With PET-OMat-S (machine-learned potential), we obtain for cubic nickel disilicide (110) (space group Fm-3m) (3.8 Å thin film) a γ_surf of 1.2 J/m2.

Calculations on a neutral S interstitial in rock-salt CdS (space group Fm-3m) (32-atom cell) with PBEsol yield a computed E_LUMO − E_HOMO of 0.123 eV.